Computed values

- diamond cubic Si [Fd-3m], Au on Si's site next to interstitial H, charge 0, spin 1, about Cs symmetry: HSE06 (remark: the ground state is unsure) combined contribution of all gold atoms to the net spin magnetisation 0.31 electrons, combined contribution of all hydrogen atoms to the net spin magnetisation 0.05 electrons, combined contribution of all silicon atoms to the net spin magnetisation 1.64 electrons